Calculated properties

At the r²SCAN level, the (11-20) PtNi3Cu2Al4 surface (P3m1) (8.0 Å thick layer) shows an electron work function of 4.68 eV.
At the HSE level, the (110) Hf2CN surface (P4/nmm) (11.4 Å thick layer) shows an electron work function of 2.65 eV.
According to HSE, TlCrC2O6 (R-3) has a calculated widest band gap in the vicinity of the Fermi level of 4.447 eV, a calculated HOMO-LUMO energy gap ΔEHL of 4.447 eV and a maximum local spin moment of 2.623 μB.
According to LDA, the (110) RhCoZnAl surface (F-43m) (6.2 Å thick layer) has an electron work function of 4.84 eV.